First-principles data

At the r²SCAN molecular dynamics level, one impact of a neutral 15 eV Ar atom on clean Mo(110) surface (perpendicular incidence, nominal impact point 0.1 Å from the midpoint of the top layer's widest interatomic gap, incidence axis 1.56 and 1.72 Å from Mo atoms in that layer, Ts = 0 K, depth zero at the host's topmost atom and increasing into the bulk) (remark: one trajectory, not a mean) shows a ΔPE at 187.1 fs of 6.51 eV. At the r²SCAN+rVV10 level, initially bare amorphous InGaZnO4, after replacing 1.7 O per nm² by S (1.16 nm² cell) (remark: one patch of a glass that a learned potential made) shows a valence band edge of the top half of the slab, referenced to the vacuum level of -7.07 eV and a LUMO level of the upper half of the slab relative to vacuum of -5.32 eV. At the RPA@PBEsol//r²SCAN+rVV10 level, atomic fluorine adsorbate on unpassivated TiN(100) (at an adsorbate coverage of 0.86 per square nanometre) (remark: not checked against measurements) shows an E_ads (negative for stable adsorption) of -4.77 eV. According to r²SCAN+rVV10 with HSE06 band edges, Si replacing Mo in 3R-moly disulfide [R3m] has a (1-/0) charge transition level above the VBM of 0.40 eV, a (1-/0) charge transition level below the CBM of 1.03 eV, a (2-/1-) charge transition level above the VBM of 0.76 eV and a (2-/1-) charge transition level below the CBM of 0.67 eV.